DFT results

filled skutterudite CeRu4P12, (110) slab, terminated by P over 2 P and, on the other side, terminated by 2 P over Ru2P2 / r²SCAN / average surface energy: 1.64 J/m² / average isotropic surface stress (positive = tensile): -0.5 N/m
Ba3InO (No. 221), (111) slab, terminated by O over Ba3In and, on the other side, terminated by Ba3In over O / r²SCAN+rVV10 / average surface energy: 0.74 J/m² / average isotropic surface stress (positive = tensile): -0.2 N/m
Sr11In7 (No. 225), (111) slab, terminated by Sr over In and, on the other side, terminated by In over 3 Sr / r²SCAN / average surface energy: 0.48 J/m² / average isotropic surface stress (positive = tensile): 0.6 N/m
Cu2Ga2Te3S (C2), (110) surface, ending in Cu over Te and, on the other side, ending in Te over Ga / r²SCAN+rVV10 / average surface energy: 0.53 J/m² / average isotropic surface stress (positive = tensile): 0.4 N/m